Calculated properties

We ran PBEsol on the (100) facet of NiS2 (Pnnm) (13.6 Å film) and found that its work function is 5.19 eV.